First-principles data

crystal & symmetry & system & theory & remark & surface energy γ [J m⁻²] & experimental value \\
\hline
Ga2AlAs3 & P3m1 & (11-20) surface, 10.2 Å film & DFT (PBE) & - & 0.6 & - \\
WZ InAs & - & (10-10) surface, slab thickness = 14.9 Å & DFT (PBE) & doubtful: it includes the strain energy of another functional's geometry & 0.4 & InAs (F-43m): surface energy 0.43 J/m² (single crystal, (110) face, indentation) \\
MgZn2S2Se & P3m1 & (11-20) surface, slab thickness = 7.8 Å & PET-OMAD-S+D3(BJ) (machine-learned potential) & - & 0.7 & - \\
ordered Ta0.5Nb0.5N & P-6m2 & (11-20) surface, slab thickness = 8.9 Å & DFT (PBE) & - & 3.0 & - \\